At the DFT (r2SCAN) level, Ba1 Ge1 Sr2 (Cmcm) shows a Bader volume averaged over Ba sites of 42.1 Å^3, a Bader volume averaged over Sr sites of 31.7 Å^3 and a Bader volume averaged over Ge sites of 56.1 Å^3. At the r²SCAN+U level, Br6 Na1 Pu1 Rb2 (P21/c) shows a magnetic moment per atom of 0.50 μ_B/atom. According to DFT (r2SCAN), Ag5 F5 O1 (C2/m) has an E_f of -0.99 eV per atom. At the DFT (r2SCAN) level, Cu1 La4 Pt3 (Pmm2) shows an imaginary part of the dielectric constant due to interband transitions at 0.5 eV of 50, an imaginary part of the dielectric constant due to interband transitions at 0.75 eV of 26, an imaginary part of the dielectric constant due to interband transitions at 1 eV of 19, an imaginary part of the dielectric constant due to interband transitions at 1.25 eV of 15, an imaginary part of the dielectric constant due to interband transitions at 1.5 eV of 13 and an imaginary part of the dielectric constant due to interband transitions at 2 eV of 11. At the DFT (r2SCAN) level, O9 Se3 Sm2 (P-1) shows a Pugh's ratio B/G of 1.62, a longitudinal elastic wave velocity (vl) of 3.81 km/s, a transverse wave speed cT of 2.22 km/s, a mean sound speed of 2.46 km/s, a characteristic Debye temperature Θ of 296 K and a minimum phonon thermal conductivity of 0.75 W/mK. At the DFT (r2SCAN) level, Rh3 Si1 (Pnma) shows a Drude plasma energy ħΩ_p of 3.21 eV, a Fermi velocity vF (rms) of 3.17 ×10⁵ m/s, an interconnect figure of merit ρλ of 16.2 ×10⁻¹⁶ Ω m², a lowest free-carrier plasma energy of 2.78 eV, a plasma frequency along the direction where it is highest of 3.92 eV and a figure of merit ρλ along the optimal transport axis of 11.4 ×10⁻¹⁶ Ω m². At the DFT (r2SCAN) level, Zn2GaSiAs4 (I-42m) shows an electric field gradient (EFG) Vzz at zinc nuclei of -2.70 ×10²¹ V/m², an asymmetry parameter of the electric field gradient at Zn of 0.00, a Zn quadrupolar coupling constant CQ (absolute value) of 7.97 MHz, a highest nuclear quadrupole resonance frequency of zinc of 2.39 MHz, an electric field gradient (EFG) Vzz at gallium nuclei of 0.40 ×10²¹ V/m² and an asymmetry parameter of the electric field gradient at Ga of 0.00. According to r²SCAN+rVV10, Br6 Mg1 (P-1) has an effective electron mass at 3° to the [101] direction of 0.15 m_e, an effective electron mass at 31° to the a* axis of 8.6 m_e and an effective electron mass at 19° to the b* axis of 16 m_e. According to DFT (r2SCAN), O8 Pm1 Se2 Tl1 (C2/m) has an electron DOS effective mass of 0.88 m_e, a NC (300 K) of 2.1e+19 cm⁻³, an energy of the next conduction band above the lowest one of 0.96 eV, a valence-band hole effective mass of 2.7 m_e, a mdh* of 4.0 m_e and a 300 K effective density of valence-band states NV of 2e+20 cm⁻³. According to hybrid DFT (HSE06), C10H12O8 (P-1) has a calculated smallest direct gap of 4.55 eV and a calculated band gap in the presence of spin-orbit coupling of 4.55 eV. At the r²SCAN+rVV10 level, C12H16N3O2 (C2/c) shows an effective mass of electrons of 18.00 m_e. At the DFT (r2SCAN) level, Al6 Mn1 Si2 (P-62m) shows an E_f of 0.03 eV per atom.